{"compound": "TcGe", "space_group": "Pnma", "method": "r2SCAN", "energy of formation [eV per atom]": -0.09}
{"compound": "Al6N5", "space_group": "P3m1", "method": "r2SCAN, for the best-conducting or the mean polarisation", "photon energy at which transitions between bands give an ε2 of 1 for the best-conducting or the mean polarisation [eV]": 0.92, "energy of the lowest plasmon for the best-conducting or the mean polarisation [eV]": 2.46}